Simulation summary

* pristine Mo(110), surface Mo atom (bonded to 10 Mo, and to Si of the adsorbate; 0.1 Å above the adsorbate-free surface's top heavy atom) beside reacted SiMe3(NMe2) (split into C4H12NSi (on Mo) and CH3 (on Mo)), coverage 0.89 per nm²: PBEsol ΔSCF on r2SCAN+rVV10 geometries (remark: its lab check passed, but had no case like this; other products may be lower) Mo 3d5/2 BE (vs. EF, one-point calibration to experiment) 227.79 eV, XPS chemical shift of Mo 3d5/2 from the substrate component -0.11 eV